First-principles data

* film of hexagonal CdSe(11-20) on rock-salt NdN(100): r2SCAN+rVV10 interfacial work of separation 0.73 J m⁻², shortest interfacial contact distance 2.36 Å, interface dipole potential 1.96 eV
* film of tetragonal ZnSiAs2(110) on cubic InSb(110): r2SCAN+rVV10 interfacial work of separation 0.71 J m⁻², shortest interfacial contact distance 2.56 Å, interface dipole potential 0.43 eV
* film of tetragonal Ba2ZnN2(101) on orthorhombic LaOS(111): r2SCAN+rVV10 interfacial work of separation 1.64 J m⁻², shortest interfacial contact distance 2.47 Å, interface dipole potential -1.48 eV
* film of hexagonal C(0001) on tetragonal Ni3P(110): r2SCAN+rVV10 interfacial work of separation 0.51 J m⁻², shortest interfacial contact distance 3.03 Å, Φ(film) − Φ(substrate) -0.45 eV
* P21/m HfS3(001) on Pnma SrV2O6(101): r2SCAN+rVV10 interfacial work of separation 0.40 J m⁻², shortest interfacial contact distance 2.97 Å, interface dipole potential -0.27 eV
* film of tetragonal MnIr(110) on L12 Ni3Si(110): r2SCAN+rVV10 interfacial work of separation 4.65 J m⁻², shortest interfacial contact distance 2.35 Å, Φ(film) − Φ(substrate) 0.50 eV
* Pnnm RuSb2(110) on P-43m Cu3TaSe4(110): r2SCAN+rVV10 interfacial work of separation 0.71 J m⁻², shortest interfacial contact distance 2.57 Å, interface dipole potential 0.30 eV
* film of orthorhombic P2O5(100) on cubic ZnSe(110): r2SCAN+rVV10 interfacial work of separation 0.18 J m⁻², shortest interfacial contact distance 2.28 Å, interface dipole potential -0.23 eV
* film of tetragonal ZrO2(100) on α-SnWO4(010): r2SCAN+rVV10 interfacial work of separation 0.92 J m⁻², shortest interfacial contact distance 2.05 Å, interface dipole potential -0.95 eV
* film of hexagonal ZrNi3(0001) on hexagonal Pt2B(0001): r2SCAN+rVV10 interfacial work of separation 4.34 J m⁻², shortest interfacial contact distance 2.47 Å, Φ(film) − Φ(substrate) -0.75 eV
* HfO2(210) (polar orthorhombic hafnia structure)/Au(001) interface: r2SCAN+rVV10 (remark: this method failed a lab check: a work of adhesion's change between two substrates) interfacial work of separation 0.96 J m⁻², metal–substrate work of adhesion Wa (not exceeding 2σ_metal) 0.96 J m⁻², angle of contact 108 degrees
* B-terminated TiB2(0001) (aluminium diboride type)/Al3Sc(111) interface: r2SCAN+rVV10 interfacial work of separation 3.70 J m⁻², metal–substrate work of adhesion Wa (not exceeding 2σ_metal) 3.00 J m⁻², angle of contact 0 degrees, interlayer distance at the interface 1.94 Å